DFT results

Q: What does HSE give for GeSe4Sn(101) (space group P-42c) (film thickness 5.0 Å)?
A: The electron affinity is 4.13 eV.